formula	space group	case	functional	remark	result	experimental value
BaN2Y2	I4/mmm, No. 139	keeping the BaY2O2 lattice	SCAN	-	density of states within about 0.2 eV of the Fermi level 1.057 states/eV per atom	-
Cs3FeO4	I4/mmm, No. 139	-	PET-OMat-S (machine-learned potential)	-	lowest optical phonon at the zone centre (negative if imaginary) -58.98 cm⁻¹	-
Ba2O6SnTi	Fm-3m, No. 225	uniaxial strain ∥ [110]: -4.5%	HSE06	-	calculated band gap 4.63 eV	-
stannite CZGeSe	-	under 2 GPa pressure	HSEsol	-	calculated band gap 0.84 eV	Cu2ZnGeSe4 (tetragonal) at ambient pressure: band gap = 1.63 eV
AsSe2	R-3m, No. 166	keeping the SbSe2 lattice	rVV10	doubtful: it relaxed to a cell whose proportions differ from the given one's by over 8%	density of states within about 0.2 eV of the Fermi level 1.077 states/eV per atom	-
SbSeBr (antimony selenide bromide)	P3m1, No. 156	P3m1 ordering, 38% unlike pairs	r2SCAN+D3(BJ)	-	formation energy -0.54 eV/atom	-
RbLiHgTe2	I-4m2	-	LDA	doubtful	mean electronic relative permittivity 8.348; long-wavelength refractive index (mean over directions) 2.889	-
AlAuNb	P6_3/mmc, No. 194	-	AM05	-	formation energy -0.32 eV/atom	-
AsO8Sc2V	I-4, No. 82	+2% [001] uniaxial strain, lateral dimensions fixed	HSE06	-	mean distance to the nearest neighbour 1.791 Å; shortest distance from Sc to its first shell of neighbours 2.171 Å; longest distance from Sc to its first shell of neighbours 2.339 Å	-
Cu2Ti2VZr3	C2, No. 5	-	r²SCAN	-	volume 17.5 Å³/atom	-
CuScTe2	R-3m, No. 166	-	vdW-DF	-	formation energy -0.66 eV/atom	-
Fe4MnV	F-43m, No. 216	keeping the VMoFe4 lattice	PBEsol	doubtful	density of states within about 0.2 eV of the Fermi level 1.214 states/eV per atom; spin polarisation near the Fermi level -20.57 %; shear modulus (Hill average) 102.1 GPa; Young's modulus (Hill average) 256.7 GPa; elastic constant C11 281.3 GPa; elastic constant C12 122.8 GPa	-